Task: estimate the rev-vdW-DF2 result for MoH2Cp adsorbed on Mo/Si-terminated tetragonal MoSi2(110).
Answer: d<sub>min</sub>(Mo–Si), adsorbate Mo to surface Si 2.40 angstrom, d<sub>min</sub>(Mo_ads-Mo_surf) 2.64 angstrom, d<sub>min</sub>(C–Mo), adsorbate C to surface Mo 2.65 angstrom, d<sub>min</sub>(H–Mo), adsorbate H to surface Mo 1.89 angstrom, max. Mo-C bond length (adsorbate) 2.37 angstrom and maximum C–C bond distance in the adsorbate 1.44 angstrom

Q: What does rev-vdW-DF2 give for MoCl<sub>4</sub> adsorbed on the Si-terminated Mo<sub>5</sub>Si<sub>3</sub>(110) surface (remark: a bond is so stretched that an adsorbate may be little more than its pieces; some starts fell apart, so it may be short-lived)?
A: The d<sub>min</sub>(Mo–Si), adsorbate Mo to surface Si is 2.47 angstrom, the d<sub>min</sub>(Mo_ads-Mo_surf) is 3.07 angstrom, the d<sub>min</sub>(Cl–Si), adsorbate Cl to surface Si is 2.20 angstrom, the d<sub>min</sub>(Cl–Mo), adsorbate Cl to surface Mo is 2.43 angstrom and the max. Mo-Cl bond length (adsorbate) is 2.61 angstrom.

Task: estimate the rev-vdW-DF2 result for Mo(CO)3 on the Si-terminated (110) surface of Mo3Si.
Answer: d<sub>min</sub>(Mo–Si), adsorbate Mo to surface Si 2.61 angstrom, d<sub>min</sub>(Mo_ads-Mo_surf) 2.70 angstrom, Mo-C bond length of the adsorbed species 2.01 angstrom and C-O bond length of the adsorbed species 1.16 angstrom